Calculated properties

- zirconium aluminum nitride (Zr3AlN) (Cmcm, orthorhombic), Ti at the Zr position (Ti_Zr) (14-fold site), 1 of 18 replaced: optPBE-vdW electronic density of states near the Fermi level (within about 0.4 eV) 0.652 states/eV per atom
- TiSn3S5Se3 (P1, triclinic), neutral missing Se atom (v_Se) (site 1 of 3), supercell of 24 atoms: r2SCAN+D3(BJ) (remark: doubtful: the average over energy may be far from the value at the Fermi level itself, and can even change the other way) electronic density of states near the Fermi level (within about 0.4 eV) 0.107 states/eV per atom